Computed values

| formula | system | theory | result |
|---|---|---|---|
| gaseous SiPh(OMe)3 | name: trimethoxy(phenyl)silane | ωB97X-D3(BJ) | q_Hirshfeld(Si) 0.51 e; Hirshfeld charge on the phenyl ligand -0.08 e; net Hirshfeld charge per methoxo group -0.14 e |
| gaseous SiCpMe2 | name: (cyclopentadienyl)dimethylsilicon | ωB97X-D3(BJ) | q_Hirshfeld(Si) 0.28 e; total Hirshfeld charge of the cyclopentadienyl group -0.11 e; Hirshfeld charge on each CH3 ligand -0.09 e; Hirshfeld atomic spin population of silicon 0.73; Hirshfeld spin population on the Cp ligand 0.10; Hirshfeld ρs per Me ligand 0.08 |
| gaseous Si(iPr)F2⁺ | singlet, cation of: difluoro(isopropyl)silicon | ωB97X-D3(BJ) | q_Hirshfeld(Si) 0.90 e; net Hirshfeld charge on the isopropyl fragment 0.30 e; Hirshfeld partial charge on each fluorine atom -0.10 e |
| gaseous Si(NiPr2) | name: (diisopropylamido)silicon | ωB97X-D3(BJ) | q_Hirshfeld(Si) 0.04 e; Hirshfeld charge on the diisopropylamido ligand -0.03 e; Hirshfeld atomic spin population of silicon 0.84; Hirshfeld spin population on the diisopropylamido ligand 0.16 |